Calculated properties

- polar orthorhombic Hf0.5Zr0.5O2 (space group Pca2₁), (111)-oriented film at -2% epitaxial strain, biaxial, one Hf16Zr16O64 special quasirandom structure, uniform switching through the Pbcm phase, oxygen ions passing through the cation planes: HSE06 on r2SCAN+rVV10 geometries (remark: not checked against measurements) polarisation switching barrier 163.3 meV per formula unit
- wurtzite Al0.67Sc0.33N with O on 6.25% of the anion sites and compensating vacancies on 2.08% of the cation sites, stress-free, one quasi-random Al31Sc16N45O3 cell, lowest unconstrained path found for polarization reversal in 48 formula units: LDA (remark: not checked against measurements) polarisation switching barrier 58.2 meV per formula unit
- wurtzite Al0.75Sc0.25N with Zn on 2.08% of the cation sites and Si on 2.08% of the cation sites, stress-free, one quasi-random Al34Sc12SiZnN48 cell, uniform polarization reversal through the layered hexagonal structure: LDA (remark: not checked against measurements) polarisation switching barrier 88.0 meV per formula unit, end-point energy difference of the switching path (final minus initial) at fixed dopant arrangement 6.6 meV per formula unit, spontaneous polarization Ps (half the switched charge along c) 118.1 μC/cm2
- polar orthorhombic (Pca21) Hf0.5Zr0.5O2 with Be on 3.12% of the cation sites and compensating vacancies on 1.56% of the O sites, stress-free, one quasi-random Zr16Hf15BeO63 cell, uniform polarization reversal with oxygen crossing the cation planes, through Pbcm: r2SCAN (remark: not checked against measurements) polarisation switching barrier 155.0 meV per formula unit, end-point energy difference of the switching path (final minus initial) at fixed dopant arrangement 1.0 meV per formula unit, spontaneous polarization Ps (half the switched charge along c) 72.4 μC/cm2